PO adsorbed on Si-terminated IrSi(011) (axes b < a < c) was studied in RPBE//rev-vdW-DF2 (remark: the same calculation in rev-vdW-DF2 missed its lab check), where its formation energy E$_{f}$ with respect to gaseous H$_{2}$O, PH$_{3}$ and H$_{2}$ equals -1.24 eV.